Computed values

Q: What does DFT-PBEsol give for LaScRu2O6 [R3]?
A: The cell volume per atom is 12.0 Å³/atom.

Q: What does SevenNet-0 (machine-learned potential) give for a S2SeSn6Te3(010) slab [C2/m, no. 12] (12.9 Å thick film)?
A: The γ_surf is 0.15 J/m².

Q: What does r2SCAN+D3(BJ)+SOC give for Sc incorporated on the Zr sublattice (Sc_Zr) (next to 5 Rh and 3 Ru) in Rh2RuZr3 [P-3m1, no. 164] (1-in-18 replacement) (remark: doubtful: it includes the strain energy of another functional's geometry)?
A: The energy of substitution is -0.58 eV.

Q: What does DFT-PBEsol give for Si incorporated on the Ge sublattice (Si_Ge) in Ge2Mg3 [P4_32_12, no. 96] (1-in-16 replacement)?
A: The cell parameter a is 5.317 Å, the lattice constant c is 13.83 Å, the average bond length at the dopant site (10 nearest neighbors) is 2.894 Å and the relative change in mean atomic volume is -0.314 %.

Q: What does DFT-PBEsol give for a CaF6In(001) slab [Fm-3m, no. 225] (4.3 Å thick film)?
A: The vacuum work function is 9.23 eV.

Q: What does DFT-PBEsol give for As substituting for Si (site 1 of 5) in Ge8Si5C3 [Cm] (1 in 15)?
A: The average DOS within approximately ±0.4 eV of the Fermi level is 0.197 states/eV per atom.

Q: What does HSE03 give for Ta10W [C2/m, no. 12]?
A: The average DOS within approximately ±0.4 eV of the Fermi level is 1.054 states/eV per atom.

Task: estimate the r2SCAN+SOC result for a CuGaY4Zn2(11-20) slab [R-3m, no. 166] (12.4 Å thick film).
Answer: average DOS within approximately ±0.2 eV of the Fermi level 0.777 states/eV per atom